DFT results

Compound & Space group & System & Theory & Remark & Result \\
\hline
VSi2 & P6222 & interstitial H, another low site, H next to 2 V and 2 Si, 1.62 Å from the nearest ideal Si site & r²SCAN & - & QTAIM atomic charge q(H) -0.71 e; H Bader volume 3.9 Å³ \\
ruthenium (Ru) & P6$_{3}$/mmc & H–vacancy complex, H in 3-fold Ru coordination & r²SCAN & - & QTAIM atomic charge q(H) -0.16 e; H Bader volume 4.0 Å³ \\
titanium diboride (TiB$_{2}$) & P6/mmm & H bound to the B vacancy, H in 1-fold B coordination & r²SCAN & - & QTAIM atomic charge q(H) -0.54 e; H Bader volume 4.2 Å³ \\
an O vacancy holding one H in amorphous In-Ga oxide (In:Ga = 1:1) & - & charge 0, with H bonded to Ga at 1.64 Å, In at 2.14 Å, and 2.49 Å from the nearest O & r²SCAN & a learned potential made the glass & net charge on H by Bader partitioning -0.49 e \\
single H trapped at an O vacancy in amorphous Ga–Zn–O with an Ga:Zn cation ratio of 1:5 & - & q = 0, d(H–Zn) = 1.67 Å, 1.69 Å, d$_{min}$(H···O) = 2.79 Å & r²SCAN & a learned potential made the glass & net charge on H by Bader partitioning -0.43 e \\
aluminum nitride (AlN) & F$\bar{4}$3m & H interstitial at the (111) ISF, charge state +1 & r²SCAN & - & net atomic charge of H from Bader analysis, lowest-energy site in the fault 0.36 e; d$_{NN}$(H), lowest-energy fault site 1.035 Å; hydrogen Bader net charge away from the fault (bulk-like site) 0.39 e; H nearest-neighbour distance far from the fault plane 1.038 Å \\
ruthenium monosilicide (RuSi) & Pm$\bar{3}$m & H bound to the Si vacancy, H coordinated by 2 Ru and 2 Si & r²SCAN & - & QTAIM atomic charge q(H) -0.11 e; H Bader volume 3.8 Å³ \\
interstitial H in amorphous In-Ga-Zn oxide (In:Ga:Zn = 1:3:2) & - & charge 0, with H bonded to Zn at 1.71 Å, Zn at 1.86 Å, and 2.41 Å from the nearest O & r²SCAN & a learned potential made the glass & net charge on H by Bader partitioning -0.18 e \\